Simulation summary

Compound & Symmetry & System & Method & Remark & r2SCAN H$_{2}$(g) dissociative chemisorption barrier [eV] & DFT-r2SCAN transition-state energy for bond cleavage in H$_{2}$ [eV] \\
\hline
CaMg2N2 & P-3m1 & (01-11) surface & r2SCAN & on (01−11), nearest to Ca and N & 0.13 & 0.13 \\